[HSE06] IrGe4 (P3121, #152), Ge-site Re (site 2 of 3), 1 in 24: substitution energy E_sub = 2.56 eV
[PBEsol] LaPtAs (P63/mmc, #194), As-site Al, 1 in 12: substitution energy E_sub = 1.19 eV
[HSE06] Ti3CrN4 (R-3m, #166): magnetic moment = 0.24 μB per atom
[HSEsol] Ba2MgAg3Zn4 (P-4m2, #115), neutral missing Ag atom (4-fold site), 30-atom cell: N(E) within ~0.4 eV of E_F = 0.505 states/eV per atom
[HSE06] Pb3CdSeTe3 (Pmmm, #47), Cd-site Al, 1 in 4: calculated energy of the lowest unoccupied state relative to the highest occupied state = 0.000 eV
[HSE06] MgInBi (Pnma, #62), neutral antisite Bi on the In sublattice, 24-atom cell, from the pure elements (remark: doubtful: it includes the strain energy of another functional's geometry): defect formation enthalpy ΔH_f = 0.65 eV
[mBEEF] ScRe2 (P63/mmc, #194): N(E) within ~0.4 eV of E_F = 0.694 states/eV per atom
[HSE06] Ca2Au3Sn2 (C2/m, #12), neutral antisite Ca on the Sn sublattice (13-fold site), 42-atom cell: N(E) within ~0.4 eV of E_F = 0.245 states/eV per atom
[vdW-DF2] Sc2Pt4Zn3 (C2/m): N(E) within ~0.4 eV of E_F = 0.342 states/eV per atom
[PBEsol+DMFT] Hf2CrMn3 (R-3m, #166): largest persistent d-electron local moment in the paramagnet = 0.665 μB, max. instantaneous d moment = 2.126 μB
[WC] L10 AuCu, Au-site Ge, 12.5% Ge: N(E) within ~0.4 eV of E_F = 0.298 states/eV per atom
[rev-vdW-DF2] Te6AsP7 (Pm, #6): N(E) within ~0.4 eV of E_F = 0.253 states/eV per atom, enthalpy of mixing ΔH_mix from the R-3m end members Te3As4 and Te3P4 = -7.563 meV/atom
[HSE06] Cd3Hg3S5Te (Cm), Li substituting for Hg (next to 4 S), 1 in 9: calculated maximum gap around the Fermi energy = 1.269 eV, calculated energy of the lowest unoccupied state relative to the highest occupied state = 0.000 eV
[SevenNet-0 (machine-learned potential)] ZrPd6Au2 (C2/m, #12): lowest zone-center optical phonon frequency (negative if imaginary) = 55.50 1/cm
[PBEsol] 12R-Ba4CeMn3O12 (remark: not the ground state): largest on-site spin moment = 2.345 μB
[SOGGA11] GST-124 (R3m, #160), Sb-site Zn (site 1 of 2), 1 in 8 (remark: doubtful: it includes the strain energy of another functional's geometry): substitution energy E_sub = -0.48 eV